First-principles data

YTi2Co2 (No. 139), Ni_Co, 1-in-10 replacement by rMS-RPBEl => density of states within about 0.4 eV of the Fermi energy 0.806 states/eV per atom
Mg2Cd3S5 (R-3m) by PBEsol => calculated lowest direct band-gap energy E_dir 1.313 eV
Ga6Te2Se3S (No. 8) by LDA (remark: doubtful: it includes the strain energy of another functional's geometry) => formation energy from the elements -0.47 eV/atom
Co3Pd3HfGe4 (No. 6) by HSE06 => calculated bandgap energy 0.00 eV
HfGaAl2 (No. 139), Zn_Al, 1-in-18 replacement by HSE06 => substitution energy 0.61 eV
Zr4MoIn3 (No. 123), Mo_Zr⁰ (12-fold site), 32-atom supercell, referenced to the pure elements by PBEsol => defect formation enthalpy ΔHf 2.04 eV
Cd2ZnS2Se (No. 146), Vac_S⁰ (next to 2 Cd and 2 Zn), 48-atom supercell, referenced to the pure elements by HSE06 (remark: doubtful: it includes the strain energy of another functional's geometry) => defect formation enthalpy ΔHf 2.89 eV
IrZn2Ge (P63/mmc), (0001) surface, 8.2 Å film by HSE06 => calculated bandgap energy 0.00 eV
ordered Sn0.375Ge0.625Te (No. 8) by MS1 (remark: doubtful: it includes the strain energy of another functional's geometry) => formation energy from the elements -0.06 eV/atom
TiAu2Cu (P4/mmm), (110) surface, 8.4 Å film by BEEF-vdW => E_vac − EF 4.69 eV
Ta3TiP4 (No. 5) by r²SCAN => volume 15.7 A^3/atom
double perovskite Ca2AlNbO6 by PBEsol => isotropic shear modulus μ (Hill approximation) 105.9 GPa, Young's modulus E in the Hill approximation 266.2 GPa, VRH Poisson's ratio 0.257, polycrystalline longitudinal elastic wave velocity vl 8.504 km s⁻¹, polycrystalline shear wave velocity 4.863 km s⁻¹
FeRhCo2 (No. 119), (100) surface plane, film thickness 3.6 Å by r²SCAN+rVV10 => density of states within about 0.2 eV of the Fermi energy 0.623 states/eV per atom, spin polarization ratio near the Fermi energy -53.98 %, maximum site-projected spin moment 3.360 μ_B
Zr4WZn3 (No. 123), (110) surface plane, film thickness 11.8 Å by PBEsol => E_vac − EF 4.25 eV
Gd2ZrO5 (No. 63), (001) surface plane, film thickness 16.3 Å by PBEsol => maximum site-projected spin moment 6.835 μ_B
Ir2Ni3 (No. 166) by PET-OMat-S (machine-learned potential) => bulk modulus B 242 GPa